At the DFT (r2SCAN) level, C substituting for Si at the coincidence interface of C54 TiSi2(001) with Ta-terminated WC-type TaN(0001) (one solute atom per 1.38 nm², matched at 7:19 surface cells, rotated by 4.2°, TaN strained by -1.2% and -1.8%, with a the shortest axis and c the longest) (remark: not checked against measurements; an idealized interface, with no sites tried inside the TaN; the host has moments that may be an artifact) shows a segregation energy from its most stable form, off the lattice sites beside an empty Si site, in bulk TiSi2 (negative if bound) (most stable site) of -2.12 eV.